[rev-vdW-DF2//r2SCAN+rVV10] Si(100)-(2×1), with one H on each dimer atom, etch step (*O)2(*SiH)SiH + H2O2(g) → (*O)2SiH(OH) + *SiH(OH) (H2O2 breaking the Si-Si dimer bond; O inserted in two of its back bonds), 1.18 nm² cell (remark: r2SCAN+rVV10 missed its lab check on barriers; a lower path may exist; its electronic state is in doubt): intrinsic activation energy (relative to the adsorbed reactant) = 0.89 eV, transition state energy with respect to the separated reactants = 0.59 eV, reverse activation barrier, Ea,rev = 6.29 eV, effective activation energy Ea,eff (largest uphill climb from any state to a later one) = 0.89 eV
[RPBE//r2SCAN+rVV10] α-cristobalite SiO2(101) with 4.9 single silanols per nm², reaction O-AlEt2* + H2O + H2O → O-AlEt(OH)* + C2H6 + H2O (co-reactant's ligand exchange; following O-H* + AlEt3 → O-AlEt2* + C2H6; the grafted Al is bonded to one O and one OH of the surface), 1.63 nm² cell (remark: r2SCAN+rVV10 missed its lab check on barriers): activation barrier from the adsorbed state = 0.66 eV, ETS relative to separated reactants = -0.28 eV, Ea,rev (from adsorbed products) = 2.20 eV, overall barrier height, largest energy difference between any state and a later, higher one, counting desorption = 0.66 eV